Computed values

Calculations on a (110)-oriented surface of ordered Mg0.5Zn0.5La (space group Fm-3m) (13.4 Å film) with SCAN+rVV10 yield a N(E) within ~0.2 eV of E_F of 0.946 states/eV per atom.
With HSE06, we obtain for a (001)-oriented surface of IrCo4 (space group I4/mmm) (8.5 Å film) a N(E) within ~0.2 eV of E_F of 0.388 states/eV per atom, a spin polarization near E_F of -22.25 % and a highest spin magnetic moment among all atomic sites of 2.120 μB.
With r2SCAN, we obtain for a (11-20)-oriented surface of CaBSi (space group P-6m2) (8.8 Å film) (remark: doubtful) a N(E) within ~0.2 eV of E_F of 0.358 states/eV per atom.
Calculations on the (100) surface of MoFeRhNi (space group I-4m2) (9.1 Å film) with SCAN+rVV10 (remark: doubtful) yield a N(E) within ~0.2 eV of E_F of 0.834 states/eV per atom, a spin polarization near E_F of -17.53 % and a highest spin magnetic moment among all atomic sites of 3.135 μB.
Calculations on a (11-20)-oriented surface of Co5Cu (space group P-6m2) (6.2 Å film) with HISS (remark: doubtful: the run may have ended in a false, metastable or unconverged electronic or spin state) yield a N(E) within ~0.2 eV of E_F of 0.237 states/eV per atom, a spin polarization near E_F of -16.68 % and a highest spin magnetic moment among all atomic sites of 2.253 μB.
With PBEsol, we obtain for a (010)-oriented surface of Y7Pd2S2 (space group Imm2) (7.4 Å film) a N(E) within ~0.2 eV of E_F of 1.243 states/eV per atom.
Calculations on a (001)-oriented surface of V5Al2 (space group C2/m) (13.2 Å film) with HSE06 yield a N(E) within ~0.2 eV of E_F of 0.652 states/eV per atom.
Calculations on the (11-20) surface of BaIrGa2 (space group R-3m) (8.6 Å film) with LDA yield a N(E) within ~0.2 eV of E_F of 0.769 states/eV per atom.
Calculations on Zr3RhCo2Ga3 (space group P-62m) with PBEsol yield a N(E) within ~0.2 eV of E_F of 0.672 states/eV per atom, an arithmetic mean of the Voigt and Reuss shear moduli of 61.30 GPa, an E_VRH of 163.5 GPa, a c11 of 256.3 GPa, a c12 of 109.4 GPa and a c13 of 144.2 GPa.
Calculations on the (101) surface of HfTaC2 (space group P4/nmm) (9.0 Å film) with HSE06 yield a N(E) within ~0.2 eV of E_F of 0.149 states/eV per atom.
With optB86b-vdW, we obtain for Pd2NiAu (space group P4/mmm) a N(E) within ~0.2 eV of E_F of 1.064 states/eV per atom, an average Fermi velocity of 2.857 10⁵ m/s, a spin polarization near E_F of -67.37 % and a highest spin magnetic moment among all atomic sites of 0.848 μB.
With PBEsol, we obtain for the (010) surface of Pt5In (space group Cmmm) (17.9 Å film) a N(E) within ~0.2 eV of E_F of 0.932 states/eV per atom.
With r2SCAN, we obtain for BaAg2GaSn (space group P4/nmm) a N(E) within ~0.2 eV of E_F of 0.486 states/eV per atom.
Calculations on a (100)-oriented surface of YZn2Ga2 (space group I4/mmm) (12.1 Å film) with PBEsol yield a N(E) within ~0.2 eV of E_F of 0.374 states/eV per atom.
With r2SCAN, we obtain for a (010)-oriented surface of NbCoGe (space group Pnma) (5.6 Å film) a N(E) within ~0.2 eV of E_F of 1.094 states/eV per atom.
Calculations on the (100) surface of Ce2Pd2Pb (space group P4/mbm) (7.8 Å film) with r2SCAN+SOC yield a N(E) within ~0.2 eV of E_F of 3.589 states/eV per atom.
With r2SCAN+SOC, we obtain for a (10-10)-oriented surface of BaPd2Au (space group R-3m) (4.0 Å film) a N(E) within ~0.2 eV of E_F of 0.442 states/eV per atom.
Calculations on the (001) surface of AuO (space group C2/c) (7.7 Å film) with HSE06 yield a N(E) within ~0.2 eV of E_F of 0.357 states/eV per atom.
Calculations on a (10-10)-oriented surface of Sc3Pt2Ga3 (space group P-62m) (12.2 Å film) with r2SCAN yield a N(E) within ~0.2 eV of E_F of 0.486 states/eV per atom.
Calculations on a (10-10)-oriented surface of PdAu3 (space group P6_3/mmc) (9.8 Å film) with AM05 yield a N(E) within ~0.2 eV of E_F of 0.311 states/eV per atom.
Calculations on a (001)-oriented surface of Rh4Pt (space group I4/m) (7.6 Å film) with r2SCAN yield a N(E) within ~0.2 eV of E_F of 1.767 states/eV per atom.
With HSE06, we obtain for a (101)-oriented surface of Lu2BiO2 (space group I4/mmm) (7.2 Å film) a N(E) within ~0.2 eV of E_F of 0.187 states/eV per atom.
With r2SCAN+SOC, we obtain for a (001)-oriented surface of Nb2Pt3 (space group Immm) (7.1 Å film) a N(E) within ~0.2 eV of E_F of 1.400 states/eV per atom.
Calculations on a (001)-oriented surface of Au6In3Sb2 (space group P2_1/c) (4.9 Å film) with PBEsol (remark: doubtful: the cells may differ in a second way, such as a distortion that only some of them made, so their differences needn't come from the stated change) yield a N(E) within ~0.2 eV of E_F of 0.294 states/eV per atom.